{"compound": "missing O atom near the interface of amorphous HfO2 with amorphous In3GaZn2O8", "system": "2.0 Å into the amorphous In3GaZn2O8 from interface 2, total charge +1, reaction: H in the O vacancy → the vacancy + H on a nearby anion", "method": "HSE", "remark": "one path at one site in one model; may include a change elsewhere in the stack; not checked against measurements", "forward barrier [eV]": 1.43, "reverse barrier [eV]": 1.15, "reaction energy (final less initial state) [eV]": 0.28}
{"compound": "MoO(OH)⁺ + Cl + 2e⁻ channel in electron ionization of gaseous MoOCl(OH)", "method": "ωB97M-V//ωB97X-D3(BJ)", "remark": "not checked against measurements", "thermochemical threshold energy at 0 K [eV]": 12.21}
{"compound": "a-InGaZnO (In:Ga:Zn = 1:3:6)", "system": "Ga atom (bonded to 4 O; 3.82 Å from the defect) at interstitial H (charge +1; as a hydroxyl; nearest metals Zn at 2.4 Å, Zn at 2.5 Å, Zn at 2.5 Å, Zn at 2.6 Å and Ga at 2.8 Å)", "method": "LAK on r2SCAN geometries", "remark": "such values missed their lab check; a learned potential made the glass", "quadrupole coupling C_Q of ⁷¹Ga [MHz]": 13.5}
{"compound": "beta-Si3N4", "space_group": "P63/m", "system": "interstitial C, charge +1, spin 1/2, about C1 symmetry, nucleus: Si with 4 N at 1.70 to 1.74 Å, 2.42 Å from the atom with the most spin", "method": "r2SCAN on HSE06 geometries", "net spin on the atom (in its Voronoi cell) [electrons]": 0.023}
{"compound": "gaseous CH2(SiCl3)2", "system": "name: bis(trichlorosilyl)methane", "method": "CCSD(T)//ωB97X-D3(BJ)", "adiabatic ionization energy [eV]": 10.76, "adiabatic electron affinity [eV]": 0.60}
{"compound": "InAs:Se (F-43m, [Se] = 1.1×10²¹ cm⁻³, 6.25% of the As sublattice)", "system": "periodic array of neutral dopants, at the undoped r2SCAN+rVV10 lattice, no spin-orbit coupling", "method": "r²SCAN", "remark": "not checked against measurements; the sampled k-points may miss some valleys", "Fermi level above the conduction band edge (undoped host with as many electrons in jellium) [eV]": 1.451}
{"compound": "clean (111) facet of Cu", "system": "reaction Ru(tmm)(CO)3 → Ru(tmm)(CO)2* + CO* (Ru(tmm)(CO)3 = tricarbonyl(trimethylenemethane)ruthenium) at a full inhibitor layer of aniline (bound by aniline → C6H6N* + ½ H2; 5.4 per nm²), 1.48 nm² cell", "method": "rev-vdW-DF2//r2SCAN+rVV10", "remark": "not checked against measurements; a higher saddle may lie on the way; a surface atom is drawn up, over an unknown barrier; an unconfirmed saddle", "transition-state energy (relative to the separated reactants) [eV]": 1.93, "activation barrier (from the adsorbed state) [eV]": 2.23, "shift of the transition-state energy by the inhibitor (inhibited less uninhibited surface, each at its best site) [eV]": 1.99}
{"compound": "cyclo[C(CH3)CH2CH2CH2CH] adsorbed on Si-terminated PtSi(011) (axes b < a < c)", "method": "detailed balance with unit sticking on optB88-vdW//rev-vdW-DF2", "remark": "the same calculation in rev-vdW-DF2 missed its lab check on binding energies", "log10 of the desorption rate constant in s⁻¹ (200 °C)": -0.1, "log10 of the desorption rate constant in s⁻¹ (300 °C)": 3.1, "log10 of the desorption rate constant in s⁻¹ (400 °C)": 5.3}
{"compound": "MoSi2 (C11b) (001) plane, Si-terminated, no roughness or adsorbates", "system": "cut with its top layer 1.29 Å above the next (Mo) layer, primitive surface cell", "method": "r²SCAN", "remark": "not checked against measurements", "fraction of electrons reflected into another band": 0.00}
{"compound": "a-SiO2 (4.1 OH/nm²)", "system": "reaction [C6H4N3]* + MoO2Cl2 → Cl* + [C6H4N3]MoO2Cl at a full inhibitor layer of benzotriazole (bound by benzotriazole + OH* → C6H4N3* + H2O; 2.1 per nm²), less one molecule per cell,, 1.45 nm² cell", "method": "HSE06-D3(BJ)//r2SCAN+rVV10", "remark": "not checked against measurements; one patch of a glass that a learned potential made; the reference layer relaxed to a lower form; the slab has a lower form", "reaction energy (from the separated reactants to the adsorbed products) [eV]": -0.38}
{"compound": "pair of neutral Sc and La atoms in vacuum", "system": "lowest electronic state found, relative to the separate atoms", "method": "scalar-relativistic ωB97M-V", "remark": "not checked against measurements", "interaction energy (0.7 Å apart) [eV]": 620.3, "interaction energy (0.8 Å apart) [eV]": 391.6, "interaction energy (0.9 Å apart) [eV]": 258.4, "interaction energy (1 Å apart) [eV]": 171.0, "interaction energy (1.1 Å apart) [eV]": 111.9, "interaction energy (1.2 Å apart) [eV]": 75.02}
{"compound": "Ru_i in a-C:H with 36 at.% H", "system": "charge +2, Fermi level at mid-gap, mean over cells' lowest sites", "method": "HSE06 on r2SCAN geometries", "remark": "not checked against measurements; the glass is a bond-switching model", "solution energy (against a free Ru atom) [eV]": 0.08}
{"compound": "V_O + F near the interface of a-Al2O3 on a-InGaZn4O7", "system": "5.2 Å into the amorphous Al2O3 from interface 1", "method": "HISS", "remark": "one site in one model; a nearby site is lower; a lower state of another sort isn't counted; includes a wider rearrangement of the stack; a lower structure may be missing; not checked against measurements", "binding energy (positive if bound) relative to a free F atom (Fermi level at the VBM of amorphous InGaZn4O7) [eV]": 2.02, "binding energy (positive if bound) relative to a free F atom (Fermi level at mid-gap of amorphous InGaZn4O7) [eV]": 3.72, "binding energy (positive if bound) relative to a free F atom (Fermi level at the CBM of amorphous InGaZn4O7) [eV]": 5.41}
{"compound": "NH3-assisted Si(NH2)2F-NHSiH3 + H2O reaction (aqueous Si–N cleavage, silicon nitride cluster model)", "system": "3 further explicit waters, etchant at 1 mol/L, associative path", "method": "LC-ωPBE-D3(BJ)/SMD//B3LYP-D4", "remark": "this method missed its lab check; the change with temperature is unreliable; probably overstates the barrier, as another protonated group would leave first; another path, with a much lower barrier, may be taken instead; ωB97M-V's Si-N barriers are far below those from measured etch rates", "log10 of the Eyring rate per bond in s⁻¹ (80 °C, 1 mol/L of etchant)": 3.8}
{"compound": "Si2H6(ads) → SiH3SiH2(ads) + H(ads) on CoSi2(110) with mixed Co/Si termination", "method": "optB88-vdW//rev-vdW-DF2", "remark": "the same calculation in rev-vdW-DF2 missed its lab check; it probably has a faster way to split; no saddle was found on the path; a reactant or product has no intact minimum; further bonds break past the saddle", "energy of the proposed path's top relative to the gas-phase reactant [eV]": -0.36}
{"compound": "reaction RhH(CO)4(g) + 4 O3(g) → Rh(s) + 4 CO2(g) + 1/2 H2(g) + 4 O2(g)", "method": "RPBE//rev-vdW-DF2", "remark": "this method missed its lab check, putting depositions too far uphill", "electronic reaction energy [eV]": -15.96, "reaction free energy with each gas at 1 bar (200 °C) [eV]": -17.71, "reaction free energy with each gas at 1 bar (300 °C) [eV]": -18.10, "reaction free energy with each gas at 1 bar (400 °C) [eV]": -18.47}
{"compound": "wurtzite AlN with Ge on 12.5% of the cation sites and compensating vacancies on 4.17% of the cation sites", "system": "stress-free, one quasi-random Al40Ge6N48 cell", "method": "r2SCAN+rVV10", "remark": "not checked against measurements", "lattice constant a [Å]": 3.112, "lattice constant c [Å]": 4.988}
{"compound": "monoclinic ZrO2", "space_group": "P21/c", "system": "Zn on Zr's site, charge -2, no free-carrier scattering, 1e20 defects/cm³, averaged over directions", "method": "PBEsol (partly with r2SCAN force constants) + T-matrix and Boltzmann transport", "remark": "the same calculation in r2SCAN missed its lab check on dopants that give free carriers; the defect's scattering is probably a little low; the host's anharmonic force constants fit less well than usual", "lattice thermal conductivity at 300 K (with only the defect's force-constant change) [W/(m K)]": 8.18}
{"compound": "Si-Si bond cleavage in Si(OH)3-SiH3 (a cluster model of silicon) by HF in aqueous solution", "system": "2 further explicit waters, etchant at 1 mol/L, associative path", "method": "PBE0-D3(BJ)/SMD//B3LYP-D4", "remark": "this method missed its lab check; the change with temperature is unreliable", "log10 of the Eyring rate per bond in s⁻¹ (80 °C, 1 mol/L of etchant)": -1.2}
{"compound": "wurtzite BeO", "space_group": "P6_3mc", "system": "yttrium atom occupying a beryllium lattice site (Y_{Be})", "method": "DD-RSH-CAM", "distance from the Y atom to its nearest neighbour, O (charge +1) [Å]": 2.03, "displacement of the Y atom from the lattice site (charge +1) [Å]": 0.05, "distance from the Y atom to its nearest neighbour, O (charge 0) [Å]": 2.06, "displacement of the Y atom from the lattice site (charge 0) [Å]": 0.16, "distance from the Y atom to its nearest neighbour, O (charge -1) [Å]": 2.03, "displacement of the Y atom from the lattice site (charge -1) [Å]": 0.42}
{"compound": "formation of the SiH3O⁻ fragment ion from gas-phase AlCl(OSiH3)⁻ by neutral loss of AlCl", "method": "ωB97M-V//ωB97X-D3(BJ)", "remark": "not checked against measurements", "dissociation energy at 0 K [eV]": 2.55}
{"compound": "heavily tellurium-doped 3C-SiC (F-43m, doping concentration 3.0×10²¹ cm⁻³, 6.25% Si-site substitution)", "system": "periodic array of neutral dopants, at the undoped r2SCAN lattice, no spin-orbit coupling", "method": "r²SCAN", "remark": "not checked against measurements; the Fermi level is uncertain", "Fermi level above the conduction band edge [eV]": 1.313}
{"compound": "beta-Ga2O3", "space_group": "C2/m", "system": "carbon atom occupying an oxygen lattice site (C_{O}), on the 4i site with 3 Ga neighbours at a mean 1.87 Å", "method": "G0W0@r2SCAN + r2SCAN relaxation energies", "remark": "an unsure finite-size correction; a charge may not be stable; the host's gap may be too narrow; not converged with the cell's size; not checked against measurements", "transition level above valence band (+4/+3) [eV]": 2.26}
{"compound": "a-InGaZnO (In:Ga:Zn = 5:1:6)", "system": "O atom (bonded to 3 In and 1 Zn; 2.58 Å from the defect) at an O vacancy holding one H (charge -1; as H on metal; the missing O was bonded to 3 In; nearest metals In at 1.9 Å, In at 2.2 Å, In at 2.4 Å, In at 2.5 Å and Ga at 3.6 Å)", "method": "HSE06 on r2SCAN geometries", "remark": "such values missed their lab check; a learned potential made the glass; it may ionize in a larger cell; metals trap two of the electrons, and in HSE06 such forms are almost never as stable as charge +1; includes a lasting rearrangement of the glass", "quadrupole coupling C_Q of ¹⁷O [MHz]": 2.36}